Q: What does PBE give for orthorhombic Mg3ZnO4 (Cmmm, No. 65) (-2.4% uniaxial strain along [010], other dimensions held)?
A: The electron effective mass is 0.31 m_0.

Q: What does HSE06@PBE give for monoclinic W5S6Se4 (Cm, No. 8) (-2.4% biaxial strain in the (001) plane)?
A: The calculated bandgap energy is 1.38 eV.

Q: What does PBEsol give for triclinic YSc2GaN4 (P1, No. 1)?
A: The direction-averaged hole mass m_h (harmonic mean) is 0.404 m_0.

Q: What does PET-OMat-S+D3(BJ) (machine-learned potential) give for rhombohedral Na2SbNO6 (R32, No. 155)?
A: The volume per atom is 14.5 A^3/atom.